| compound | symmetry | theory | result |
|---|---|---|---|
| Y4Ga2Ge5 | P2/m | DFT-r2SCAN | C11 162 GPa; C12 50.0 GPa; C13 43.9 GPa; C22 150 GPa; C23 42.8 GPa; C33 161 GPa |
| Rh2PdInB | P4/mmm | DFT-r2SCAN | unscreened Drude plasma frequency ħω_p 2.03 eV; energy of the lowest-lying plasmon 14.09 eV; localised surface plasmon Q factor (−ε1/ε2) for 633 nm light 0.05; solar absorptance at zero transmittance 43 %; T_vis of a 10 nm film 22 %; spectral width of the hyperbolic regime 0.00 eV |